According to DFT (r2SCAN), an O atom (of a hydroxyl; neighbours Zn at 1.94 Å (which has 4 O), Zn at 2.13 Å (3 O), In at 2.17 Å (6 O); H at 0.972 Å; 0.97 Å from the defect) at interstitial H (charge -1; as a hydroxyl; nearest metals Zn at 2.4 Å, In at 2.5 Å, Zn at 2.5 Å, Zn at 2.9 Å and Ga at 3.1 Å) in reduced-density amorphous InGaZnO₄ (ρ = 4.75 g cm⁻³) (remark: not checked against measurements; a learned potential made the glass; metals trap two of the electrons, and in HSE06 such forms are almost never as stable as charge +1; without the cell's charged background, about 0.2 eV higher per unit of positive charge; with the core hole its sign may differ) has an initial-state O 1s binding-energy shift (relative to its element's mean in the defect-free film) of 1.33 eV and an initial-state O 1s binding-energy shift (relative to the same atom without the defect) of 1.53 eV.